Computed values

| crystal | space group | system | theory | result |
|---|---|---|---|---|
| NiAl7 | Fm-3m, no. 225 | - | PBEsol+DMFT | largest lasting moment of a d shell in the paramagnet 0.047 μB; largest instantaneous moment of a d shell 0.978 μB |
| ZrTiCu | - | film with its surfaces parallel to the (110) planes, roughly 9 angstroms thick | PBEsol+DMFT | largest lasting moment of a d shell in the paramagnet 0.523 μB; largest instantaneous moment of a d shell 1.750 μB; mass enhancement of the quasiparticles 1.189 |